Simulation summary

| Crystal | Symmetry | System | Method | Separation of the beryllium–phosphorus neighbours most extended by the load when sheared to 38.5% strain [Å] | Separation of the beryllium–phosphorus neighbours most extended by the load when sheared to 39.4% strain [Å] |
|---|---|---|---|---|---|
| InP | F-43m | ordered alloy with Be on 1 of 8 In sites, neutral In7BeP8 cell of symmetry F-43m, in shear on (111) along [11-2], other stresses relaxed | r2SCAN | 2.488 | 2.513 |